CaNi2Ga3 (P6/mmm) was studied in r2SCAN, where its net spin moment equals 0.00 μB/atom.
Within r2SCAN, Li2Ti2ON2 (#166) is found to have a net spin moment of 0.00 μB/atom.